Computed values

Ru(cymene)(chd) adsorbed on Ru(10-15) precovered with 0.6 cymene per nm², 1.69 nm² cell, chd: 1,3-cyclohexadiene, cymene: p-cymene | rev-vdW-DF2 (remark: an adsorbate's ring lies on the surface, and has nearly left its metal; it may split as it lands; the search may have missed a lower arrangement of the layer) | shortest bond from adsorbate Ru to surface Ru: 2.50 Å | shortest bond from adsorbate C to surface Ru: 2.14 Å | longest C-C bond length within the adsorbate: 1.54 Å | longest Ru-C bond length within the adsorbate: 2.26 Å
RuF* on Al/Ru-terminated RuAl(110) | rev-vdW-DF2 | shortest bond from adsorbate Ru to surface Ru: 2.33 Å | shortest bond from adsorbate Ru to surface Al: 2.65 Å | Ru-F bond length within the adsorbate: 1.88 Å